crystal & case & theory & remark & result \\
\hline
amorphous Al2O3 with 7.2 OH per nm² & MoO2Cl2 adsorbed on a full inhibitor layer of ethanethiol (bound by EtSH + OH* → C2H5S* + H2O; 4.5 per nm²), less one molecule per cell,, 1.11 nm² cell & transition-state theory on rev-vdW-DF2//r2SCAN+rVV10 & not checked against measurements; one patch of a glass that a learned potential made; the slab has a lower form; with estimated vibrations & Arrhenius activation energy of molecular desorption (400 °C) 0.97 eV; log10 of the rate constant of molecular desorption in s⁻¹ (250 °C) 8.8; log10 of the rate constant of molecular desorption in s⁻¹ (400 °C) 10.9; log10 of the rate constant of molecular desorption in s⁻¹ (550 °C) 12.2 \\
a-SiO$_{2}$ in the dried state (surface concentration of free OH: 1.4/nm²) with Si sites that are strained and exposed & tetrakis(ethylmethylamido)hafnium adsorbed, surface cell area 1.45 nm² & transition-state theory on optB88-vdW//r2SCAN+rVV10 & not checked against measurements; one patch of a glass that a learned potential made; the slab has a lower form & Arrhenius activation energy of molecular desorption (250 °C) 3.51 eV; log10 of the rate constant of molecular desorption in s⁻¹ (150 °C) -17.8; log10 of the rate constant of molecular desorption in s⁻¹ (250 °C) -9.8; log10 of the rate constant of molecular desorption in s⁻¹ (350 °C) -4.4; log10 of the rate constant of molecular desorption in s⁻¹ (450 °C) -0.5 \\
pristine W(110) & Si2Cl6 adsorbed, surface cell area 1.13 nm² & transition-state theory on optB88-vdW//r2SCAN+rVV10 & not checked against measurements; a lower, reacted state exists & Arrhenius activation energy of molecular desorption (250 °C) 0.58 eV; log10 of the rate constant of molecular desorption in s⁻¹ (150 °C) 10.1; log10 of the rate constant of molecular desorption in s⁻¹ (250 °C) 11.4; log10 of the rate constant of molecular desorption in s⁻¹ (350 °C) 12.3; log10 of the rate constant of molecular desorption in s⁻¹ (450 °C) 12.9 \\
NH$_{2}$/NH-terminated amorphous Si$_{3}$N$_{4}$ (4.3 NH$_{2}$/nm², 4.3 NH/nm²) & HfCl4 adsorbed on a full inhibitor layer of methanesulfonic acid (bound by MeSO3H + NH2* → CH3SO3* + NH3; 3.4 per nm²), surface cell area 1.16 nm² & transition-state theory on optB88-vdW//r2SCAN+rVV10 & not checked against measurements; one patch of a glass that a learned potential made; the slab has a lower form; with estimated vibrations & Arrhenius activation energy of molecular desorption (250 °C) 1.40 eV; log10 of the rate constant of molecular desorption in s⁻¹ (150 °C) 1.1; log10 of the rate constant of molecular desorption in s⁻¹ (250 °C) 4.3; log10 of the rate constant of molecular desorption in s⁻¹ (350 °C) 6.4 \\
pristine Ru(0001) & RuO4 adsorbed on a full inhibitor layer of hexafluoroacetylacetone (enol) (bound by Hhfac → C5HO2F6* + ½ H2; 2.5 per nm²), less one molecule per cell,, surface cell area 1.57 nm² & transition-state theory on optB88-vdW//r2SCAN+rVV10 & not checked against measurements; with estimated vibrations & Arrhenius activation energy of molecular desorption (250 °C) 4.05 eV; log10 of the rate constant of molecular desorption in s⁻¹ (150 °C) -30.6; log10 of the rate constant of molecular desorption in s⁻¹ (250 °C) -21.3; log10 of the rate constant of molecular desorption in s⁻¹ (350 °C) -15.1 \\
OH-terminated amorphous HfO$_{2}$ (6.7 OH nm⁻²) & pyridine adsorbed, surface cell area 1.19 nm² & transition-state theory on HSE06-D3(BJ)//r2SCAN+rVV10 & not checked against measurements; one patch of a glass that a learned potential made & Arrhenius activation energy of molecular desorption (250 °C) 1.36 eV; log10 of the rate constant of molecular desorption in s⁻¹ (150 °C) 0.9; log10 of the rate constant of molecular desorption in s⁻¹ (250 °C) 4.0; log10 of the rate constant of molecular desorption in s⁻¹ (350 °C) 6.1; log10 of the rate constant of molecular desorption in s⁻¹ (450 °C) 7.5 \\
H/O/TiN(111) with a full O layer on the next-layer N sites and an H:O ratio of 1:3, H sitting on O & WF6 adsorbed, surface cell area 0.93 nm² & transition-state theory on rev-vdW-DF2//r2SCAN+rVV10 & not checked against measurements; crowded by its periodic images; the adsorbed molecule is an ion & Arrhenius activation energy of molecular desorption (250 °C) 0.68 eV; log10 of the rate constant of molecular desorption in s⁻¹ (150 °C) 7.3; log10 of the rate constant of molecular desorption in s⁻¹ (250 °C) 8.8; log10 of the rate constant of molecular desorption in s⁻¹ (350 °C) 9.9; log10 of the rate constant of molecular desorption in s⁻¹ (450 °C) 10.6 \\
pristine Mo(110) & MoO2Br2 adsorbed on a full inhibitor layer of bis(dimethylamino)dimethylsilane (bound by SiMe2(NMe2)2 → SiC6H17N2* + ½ H2; 2.0 per nm²), less one molecule per cell,, surface cell area 1.54 nm² & transition-state theory on r2SCAN+rVV10 & not checked against measurements; with estimated vibrations & Arrhenius activation energy of molecular desorption (400 °C) 5.85 eV; log10 of the prefactor of molecular desorption in s⁻¹ (400 °C) 18.2; log10 of the rate constant of molecular desorption in s⁻¹ (250 °C) -38.2; log10 of the rate constant of molecular desorption in s⁻¹ (400 °C) -25.6; log10 of the rate constant of molecular desorption in s⁻¹ (550 °C) -17.6 \\